Computed values

Crystal, Space group, System, Functional, a [Å], Unit-cell edge length b [Å], Cell length c [Å], D_calc [g cm⁻³], avg. NN distance rNN [Å]
Na2ScCrSe4, P2/m, spins parallel, DFT (PBEsol), 6.534, 3.803, 7.214, 4.466, 2.675
Ga₂AsSb, "Fdd2, #43", I-4 order, r2SCAN meta-GGA, 8.351, 8.358, 11.75, 5.444, 2.513